crystal  space group  case  method  remark  result
Al3N2As  P3m1  neutral N vacancy (site 1 of 4), 48-atom cell, from the pure elements  r²SCAN  -  formation energy 3.8 eV
γ-Ti3O5  -  sulfur on the oxygen site (S(O)) (site 1 of 3), 1 of 20 replaced  r²SCAN  -  energy of substitution 4.3 eV
Ca2 Hg3 Mg1 O6  C2/m, #12  -  HSE06  doubtful  effective mass of electrons 0.64 m_e
(110)-oriented Mo1 Si6 Ta1 W1 surface  I4mm, #107  4.5 Å thick film  PBEsol  -  γ_surf 2.4 J/m^2
Mg2FeH6  Fm-3m  neutral H vacancy, 36-atom cell  mBJ  -  net spin magnetisation per cell 1 Bohr magnetons; maximum spin magnetic moment on a single atom 0.555 Bohr magnetons
Al5 Ni2  -  (001)-oriented film, ~10 Å thick, outermost Al replaced by Ga  BEEF-vdW  -  density of electronic states g(E) within roughly 0.2 eV on either side of the Fermi level 0.407 states/eV per atom
Pt1 Si1 Ti1  P63mc, #186  zinc on the platinum site (Zn(Pt)), 1 of 12 replaced  PBEsol  -  density of electronic states g(E) within roughly 0.4 eV on either side of the Fermi level 0.467 states/eV per atom
As2 Cu3 K3  R-3m, #166  neutral copper on the arsenic site (Cu(As)), 32-site supercell  r²SCAN  -  avg. 1NN radial relaxation around the defect (+ outward, − inward) 0.077 Å; largest atomic shift in the host crystal 0.468 Å
Pd1 Sn1 Ti6  Pm-3, #200  -  OFR2  -  density of electronic states g(E) within roughly 0.4 eV on either side of the Fermi level 1.198 states/eV per atom
(010)-oriented C1 Ge4 Sn1 surface  Cm, #8  7.6 Å thick film  optB86b-vdW  -  valence band maximum below the vacuum level 4.6 eV
Al3 Co4 Ta1  I4/mmm, #139  -  HSE06  doubtful: it includes the strain energy of another functional's geometry  formation enthalpy -0.5 eV/atom
Cr1 W1  Pm-3m, #221  vanadium on the tungsten site, 12.5% V doping  r²SCAN  -  unit cell dimension a 2.999 Å; average bond length at the dopant site (8 nearest neighbors) 2.582 Å; volume change per atom -1.153 %
Rb2LiIrH6  P-3m1  -  PBEsol  -  calculated E_gap 3.3 eV
Ag1 Nb1 Zr2  P4/mmm, #123  -  LDA  -  density of electronic states g(E) within roughly 0.2 eV on either side of the Fermi level 1.069 states/eV per atom; mean Fermi speed 3.205 10⁵ m/s
(100)-oriented Ba3 La1 O4 surface  I4/mmm, #139  5.4 Å thick film  r²SCAN  -  density of electronic states g(E) within roughly 0.2 eV on either side of the Fermi level 0.405 states/eV per atom
(010)-oriented Al6 Ni1 Ti1 surface  C2/m, #12  7.8 Å thick film  PET-OMat-S (machine-learned potential)  -  γ_surf 1.2 J/m^2
SnGe2C  P-6m2  neutral Sn vacancy, 32-atom cell, from the pure elements  GAM  doubtful: it includes the strain energy of another functional's geometry  formation energy 2.6 eV
As2 In5 P1 Sb2  Imm2, #44  aluminum on the indium site (Al(In)) (next to 2 P and 2 Sb), 20% Al doping  HSE12  -  calculated largest energy gap near the Fermi level 0.922 eV; calculated gap between the highest occupied and lowest unoccupied levels 0.922 eV
α-Nb2C  Pnma, #62  germanium on the carbon site (Ge(C)), 1 of 8 replaced  r²SCAN+D3(BJ)-ATM  -  density of electronic states g(E) within roughly 0.4 eV on either side of the Fermi level 0.444 states/eV per atom
C2 Ga2 Mn1 V3  P3m1, #156  nickel on the manganese site (Ni(Mn)), 1 of 4 replaced  r²SCAN+rVV10  -  density of electronic states g(E) within roughly 0.4 eV on either side of the Fermi level 0.427 states/eV per atom; spin polarization near the Fermi level -11.98 %; net spin magnetisation per cell 7.742 Bohr magnetons; maximum spin magnetic moment on a single atom 2.618 Bohr magnetons
Pd5 Sn1  -  (110)-oriented film, around 9 Å thick, {111} surface in the parent cubic setting, substitutional Ni on the outermost Pd sites  PBEsol  -  ⟨dNN⟩ 2.538 Å; thickness between the outermost atoms 6.755 Å; first-neighbor distance from a substitutional site to the film's host atoms 2.475 Å
ordered Hf0.5Ti0.5F3  Fm-3m, #225  lanthanum on the hafnium site (La(Hf)), 1 of 4 replaced  r²SCAN  -  spin polarization near the Fermi level 100 %; net spin magnetisation per cell 7 Bohr magnetons; maximum spin magnetic moment on a single atom 1.372 Bohr magnetons
La2 Mg1 Y1  P4mm, #99  neutral lanthanum vacancy (V(La)) (next to 8 La and 4 Mg), 32-site supercell, all Δμ = 0 relative to the elemental phases  PBEsol  -  formation energy 1.6 eV
V4N3  -  (100) film, about 8 Å thick  optB88-vdW  -  density of electronic states g(E) within roughly 0.2 eV on either side of the Fermi level 0.773 states/eV per atom